We ran PBEsol ΔSCF on r2SCAN+rVV10 geometries on a surface Ru atom (bonded to 9 Ru, and to S of the adsorbate; 1.2 Å below the adsorbate-free surface's top heavy atom) beside intact adsorbed H2S on Ru(0001), with a quarter layer of O in hcp hollows (2×2) (coverage 0.99 per nm²) and found that its Ru 3d5/2 binding energy (referenced to the Fermi level, calibrated to one measured line) is 279.69 eV and its ΔBE(Ru 3d5/2) vs. the substrate peak is -0.31 eV.